r²SCAN+D4 predicts that Y₂GeI₂ (R-3m, rhombohedral) has a modulus of rigidity (G) of 15 GPa and an E of 38 GPa.
r2SCAN gives wurtz-stannite Li₂CdSnS₄ an enthalpy of formation of -1.02 eV atom⁻¹.
r2SCAN gives Sm₂RhCu (P2₁/m, monoclinic) a density of 8.71 g/cm^3, a formation energy ΔE_cp relative to the most competing phases of -15 meV/atom and a density of states at the Fermi level of 0.68 per eV per atom.
r²SCAN+rVV10 gives LiTiO₂(001) surface (I4₁/amd, tetragonal) an E_vac − E_F of 2.29 eV.
r²SCAN+U gives Ba₃Fe₂O₆ (I4/mmm, tetragonal) a modulus of rigidity (G) of 49 GPa and an E of 127 GPa.
r2SCAN predicts that SrNiSn₃ (I4mm, tetragonal) has an enthalpy of formation of -0.44 eV atom⁻¹.
r2SCAN predicts that Ho₂HgPb₃ (Amm2, orthorhombic) has a bulk modulus K of 58 GPa.
r²SCAN+rVV10 gives ZrTi₃As₂ (I4mm, tetragonal) a photon-energy span of the hyperbolic band of 0.00 eV, a chroma in the L*a*b* color space of 5, a L* of 76, an a* value of 2, a CIELAB b* of 4 and a minimum plasma energy over polarizations of 2.10 eV.
linear response in r²SCAN predicts that Y4ThAs5 (Immm) has an electron-phonon mass enhancement parameter λ of 0.17.
Boltzmann equation in r²SCAN, with Cd's mass set to 65.4 predicts that Cu₂CdSiSe₂S₂ (C2, monoclinic) (temperature: 300, mass of: Cd, mass: 65.4) has a r2SCAN Boltzmann-transport lattice thermal conductivity κ_lat at 300 K, averaged over x, y and z, with the mass of one element artificially changed of 3.41 W/m·K, a maximum directional κ_L at 300 K from the r2SCAN phonon Boltzmann transport equation with one element's mass modified of 3.66 W/m·K, a smallest principal component of the lattice thermal conductivity tensor at 300 K from the Boltzmann transport equation with r²SCAN and a modified mass for one element of 3.10 W/m·K, a lattice thermal conductivity anisotropy κ_max/κ_min at 300 K with one element's mass changed (BTE, r2SCAN) of 1.18, a direction-averaged κ_L at 300 K without isotope scattering (r2SCAN phonon BTE, modified atomic mass for one element) of 3.44 W/m·K and a mean relative phonon linewidth at 300 K (BTE, r2SCAN, one element's mass changed) of 3.22 %.
r2SCAN gives V₆AlSn (P4/mmm, tetragonal) an enthalpy of formation of -0.18 eV atom⁻¹.
Boltzmann equation in r²SCAN gives Cu₃PSe₄ (I-42m, tetragonal) (temperature: 300) a r2SCAN direction-averaged lattice thermal conductivity κ_L at 300 K of 3.34 W/m·K, a r2SCAN BTE phonon thermal conductivity κ_ph in the direction of poorest heat conduction at 300 K of 3.22 W/m·K, a lattice thermal conductivity anisotropy ratio κ_max/κ_min at 300 K (BTE, r2SCAN) of 1.06, a r2SCAN Boltzmann-equation mean phonon linewidth relative to frequency at 300 K of 3.86 % and an off-diagonal share of the lattice thermal conductivity at 300 K from r2SCAN Boltzmann transport of 3.65 %.